Simulation summary

bare InAs(110) surface, Cl atom (bonded to In of the surface) of the adsorbed product of the step TiCl4 → TiCl3* + Cl*, coverage 0.64 per nm²; PBEsol ΔSCF on r2SCAN+rVV10 geometries (remark: not checked against measurements; the product may have lower forms); Cl 2p3/2 binding energy minus that of Cl bonded to Ti in gaseous TiCl₄ -3.63 eV
monoclinic HfO2 (space group P21/c), C on O's site next to La on Hf's site, charge +2, spin 1/2, on the O site with 3 Hf at a mean 2.08 Å, about C1 symmetry, nucleus: Hf with 7 O at 2.04 to 2.26 Å and 1 C at 2.47 Å, 2.47 Å from the atom with the most spin; PBEsol on HSE06 geometries; Voronoi atomic spin population ρ 0.047 electrons
N(CH₃)₂ ligand loss, Al(N(CH₃)₂)3* → Al(N(CH₃)₂)2* + N(CH₃)₂*, on the Al-terminated RuAl(100) surface carrying 16.1 preadsorbed O atoms per nm², 1.61 nm² cell; rev-vdW-DF2 (remark: this method missed its lab check on clean surfaces' barriers; the surface itself rearranges; counts from the reactant's rearranged layer; the top may be too high, as its layer is in a higher form than the reactant's; may include a further rebuilding of the surface; only an estimate, as no saddle converged); transition-state energy relative to that on the clean surface, both referenced to the gas phase 0.47 eV
monoclinic ZrO2 (space group P21/c), Mg on Zr's site next to a vacancy of O, charge -1, spin 1/2, on the O site with 3 Zr at a mean 2.09 Å, about C1 symmetry, nucleus: O with 2 Zr at 2.00 to 2.03 Å and 1 Mg at 2.13 Å, 3.62 Å from the atom with the most spin; hybrid DFT (HSE06); a_iso(¹⁷O) -10.8 MHz; ¹⁷O anisotropic hfi parameter (A∥ − a)/2 -1.82 MHz; ¹⁷O quadrupole coupling constant 0.96 MHz; η 0.42; Voronoi atomic spin population ρ 0.028 electrons; atomic s spin population ρs (PAW sphere) 0.001 electrons
RuSi (space group Pm-3m), in shear on (110) along [1-11], other stresses relaxed; DFT (r2SCAN) (remark: past the first instability in r2SCAN); minimum eigenvalue of the acoustic tensor at 14% shear strain 45.9 GPa; minimum eigenvalue of the acoustic tensor at 17.5% shear strain 21.7 GPa
TiN (space group No. 225), open step along [112̄] on the Ti-terminated (111) surface, unreconstructed, one layer high, from the vicinal (243) surface with terraces 8.9 Å wide, lowest-energy edge termination in PBEsol at midway chemical potentials, whose least coordinated atom is Ti with 3 neighbours, with 1 more N atom per period than the crystal and its terraces would have; DFT-PBEsol (remark: the same calculation in r2SCAN+rVV10 missed its lab check; the unreconstructed terrace may be unstable against steps); step-edge formation energy per repeat (Δμ at the centre of the window between the elemental limits) -945 meV; formation energy per unit length of step edge (chemical potentials centered between the pure-element bounds) -183.2 meV/Å; step energy per repeat unit under Ti-rich conditions (Δμ_Ti = 0 relative to elemental Ti) 998 meV; step energy per repeat unit under N-rich conditions (Δμ_N = 0 relative to elemental N) -2888 meV
cluster of 3 Fe atoms on Cu(100), lowest flat-lying form; r2SCAN+rVV10; minimum intra-cluster Fe-Fe bond length 2.30 angstrom; closest contact with a surface Cu atom 2.36 angstrom; sum of the Bader charges of the cluster atoms 0.65 e; total Hirshfeld spin moment of the cluster 9.8 Bohr magnetons; metal–support adhesion energy of the whole cluster, with the free cluster held in its adsorbed shape (positive if bound) 6.86 eV
Pca2₁ ZrO₂ with an uncompensated oxygen-vacancy concentration of 1.56% of the O sublattice, (111) film at 0% biaxial strain, Zr32O63 cell, uniform polarization reversal with oxygen crossing the cation planes, through Pbcm; DFT (LDA) (remark: the same calculation in r2SCAN+rVV10 missed its lab check; real films switch at far lower fields); intrinsic coercive field from max. dE/dP along the path, forward switching 14.0 MV/cm; theoretical intrinsic coercivity from the steepest slope of the polarization-reversal path, backward 14.2 MV/cm
PtAl₂ (space group No. 225), interstitial fluorine, under 1 bar of F2, if no compound forms; r2SCAN+rVV10 on rescaled r2SCAN geometries (remark: not checked against measurements; the lowest interstitial has a host atom off its site, which may take a high barrier to reach; in the undisturbed crystal it would dissolve less, bind to vacancies more strongly and perhaps move faster; beyond the dilute limit, so only a formal value); log₁₀ solubility of F (F/host atomic ratio) at 100 °C 29.8; log₁₀ solubility of F (F/host atomic ratio) at 400 °C 15.2; log₁₀ solubility of F (F/host atomic ratio) at 800 °C 8.5
the reaction RhCl3* + H* → RhCl2* + HCl* on Al/Rh-terminated RhAl(110) precovered with 11.9 H per nm², 1.01 nm² cell; harmonic transition-state theory on r2SCAN+rVV10//rev-vdW-DF2 (remark: the same calculation in rev-vdW-DF2 missed its lab check on clean surfaces' barriers; it may split as it lands; the layer rearranges into a higher form than its reference, and a lower one may exist; may be too fast, as any rise to the separated fragments isn't counted); log10 of the forward rate constant in site⁻¹ s⁻¹ at 200 °C and unit coverages -6.2; log10 of the forward rate constant in site⁻¹ s⁻¹ at 300 °C and unit coverages -2.8; log10 of the forward rate constant in site⁻¹ s⁻¹ at 400 °C and unit coverages -0.4
ZrSiO₄ (space group No. 141), complex of interstitial hydrogen and a substitutional yttrium impurity at the zirconium site, charge -1, spin 1/2, about C1 symmetry, nucleus: O with 1 H at 0.98 Å, 1 Si at 1.68 Å, 1 Zr at 2.33 Å and 1 Y at 2.50 Å, 2.33 Å from the atom with the most spin; hybrid DFT (HSE06) (remark: this charge is never the stable one); a_iso(¹⁷O) 5.84 MHz; ¹⁷O anisotropic hfi parameter (A∥ − a)/2 -0.88 MHz; ¹⁷O quadrupole coupling constant -6.28 MHz; η 0.87; Voronoi atomic spin population ρ 0.026 electrons; atomic s spin population ρs (PAW sphere) -0.001 electrons
tetragonal P42/nmc phase of ZrO₂ in which cerium replaces 12.5% of the cations and fills consecutive cation planes normal to the polar phase's a axis one at a time, stress-free, Zr28Ce4O64 cell; r2SCAN+rVV10 (remark: not checked against measurements); Hill bulk modulus, BH 188 GPa; shear modulus G (VRH) 74 GPa